DFT results

an O dangling bond (backed by two Hf) with F in place of the O near the interface of amorphous HfO2 on monolayer MoS2 (1.2 Å into the amorphous HfO2 from interface 2) was studied in HSE06+D3(BJ) (remark: one site in one model; not checked against measurements), where its passivation reaction energy (negative if exothermic) exchanging atoms with F2 molecules and O2 molecules (Fermi level at mid-gap of monolayer MoS2) equals -2.61 eV.